DFT results

We ran PBE on the (110) surface of rutile GeO2 (space group P42/mnm) (12.7 Å film) and found that its ionization energy is 7.87 eV.

When a (0 0 1)-oriented surface of LiAlO2 (lithium metaaluminate) (space group P41212) (4.7 Å slab) is calculated with PBE0@PBE, the ionization energy is 7.75 eV.

We ran PBE+D3(BJ) on a (0 1 0)-oriented SnSiO4 surface (space group Cmmm) (9.7 Å slab) and found that its ionization energy is 6.93 eV.

When the (100) surface of NaBiS2 (space group Fdd2) (10.2 Å film) is calculated with r2SCAN, the ionization energy is 5.07 eV.